First-principles data

| Crystal | Symmetry | System | Functional | Remark | Spin-summed Fermi surface area [Å⁻²] | Average Fermi velocity [×10⁵ m/s] | Electronic density of states at the Fermi energy, N(E_F) [states/(eV atom)] |
|---|---|---|---|---|---|---|---|
| B2 ScRu | - | - | hybrid DFT (HSE06) | not checked against measurements | 42.1 | 9.47 | 0.457 |
| CsCl-type PdIn | - | - | RPBE | not checked against measurements | 33.4 | 10.1 | 0.427 |
| orthorhombic Ti3B4 | Immm | - | DFT (PBEsol) | not checked against measurements | 22.3 | 4.46 | 0.319 |
| Mn5Si3-type Ti5Si3 | - | - | TASK | not checked against measurements | 13.8 | 3.18 | 0.428 |
| NiAs-type AuSn | - | - | TASK | not checked against measurements | 27.6 | 13.5 | 0.302 |
| cubic LiAg2Al | Fm-3m | - | LAK | not checked against measurements | 35.0 | 13.1 | 0.260 |
| body-centered tetragonal In | - | - | hybrid DFT (HSE06) | not checked against measurements | 41.7 | 18.3 | 0.377 |
| β′-AgZn | - | - | TASK | not checked against measurements | 37.7 | 16.7 | 0.219 |
| rock-salt YS | Fm-3m | - | r2SCAN + SOC | not checked against measurements | 30.5 | 9.70 | 0.448 |
| Li2AuIn | F-43m | - | LAK | not checked against measurements | 31.2 | 11.9 | 0.286 |
| cubic LiRhAl2 | Fm-3m | - | RPBE | not checked against measurements | 35.7 | 8.65 | 0.378 |
| MoNi3 | Pmmn | with the a axis shorter than b | hybrid DFT (HSE06) | not checked against measurements; this method has a lower state, which isn't used | 29.3 | 4.80 | 0.507 |
| B19 MoRh | - | - | DFT (r2SCAN) | not checked against measurements; the lattice has imaginary phonons at 295 K in one or more functionals | 48.3 | 6.38 | 0.730 |
| Heusler Ni2TaAl | - | - | RPBE | not checked against measurements; the lattice has imaginary phonons at 295 K in one or more functionals | 24.8 | 3.99 | 0.559 |
| hexagonal SrNi3Ge2 | P63/mmc | - | RPBE | not checked against measurements | 22.9 | 5.74 | 0.500 |
| cubic LiPt7 | Fm-3m | - | DFT (PBEsol) | not checked against measurements | 58.7 | 5.28 | 1.17 |
| C40 TaSi2 | - | - | hybrid DFT (HSE06) | not checked against measurements | 15.5 | 6.20 | 0.261 |
| B2 LiAg | - | - | r2SCAN + SOC | not checked against measurements | 31.0 | 11.9 | 0.274 |
| η2-CuAl | C2/m | - | RPBE | not checked against measurements | 24.9 | 11.1 | 0.218 |
| D011 Al3Ni | - | - | r2SCAN + SOC | not checked against measurements | 20.0 | 7.60 | 0.270 |
| cubic Ir2P | Fm-3m | - | hybrid DFT (HSE06) | not checked against measurements; the lattice has imaginary phonons at 295 K in one or more functionals | 32.8 | 13.4 | 0.217 |
| B2 RhAl | Pm-3m | - | DFT (PBEsol) | not checked against measurements | 18.1 | 8.38 | 0.232 |
| A15 Mo3Ir | - | - | hybrid DFT (HSE06) | not checked against measurements; the lattice has imaginary phonons at 295 K in one or more functionals | 29.1 | 4.20 | 0.770 |
| orthorhombic Ca2MgPt2 | Immm | - | RPBE | not checked against measurements | 20.0 | 7.25 | 0.438 |